Compound  Space group  System  Theory  Magnetization M [μB per atom]  experimental value
Fe2SiP  Pmc21  spins alternating (001) planes  r²SCAN  0.00  -
PtPdNi2  Cm  ferromagnetic configuration  GGA-PBEsol  0.55  -
Mn2SeSO8  Amm2  ferromagnetic configuration  GGA-PBE  0.83  -
MnFe2Ni9  Cmmm  -  GGA-PBEsol  1.20  -
FeMo2  P-3m1  P-3m1 order with 50% unlike pairs  vdW-DF-cx  0.83  -
La2Co3  Cmce  -  DFT-LDA  0.41  -
TbIn2Ga  Fm-3m  lattice fixed to that of TbAg2Ga  GGA-PBE  2.08  -
gamma-TiFeH2  Cmmm  (001) plane strained biaxially by -2.4%  GGA-PBE  0.00  -
PrP  Fm-3m  -  WC  0.97  -
Cs2MoZnF6  Fm-3m  -  r²SCAN  0.20  -
Cs2MoHgF6  Fm-3m  -  HSE  0.20  -
B2 RhFe  -  -  GGA-PBEsol  2.11  saturation moment per atom = 1.85 μB (CsCl-type, polycrystal, 52.0 at.% Rh; high-temperature ferromagnetic phase, extrapolated to 0 K, magnetization)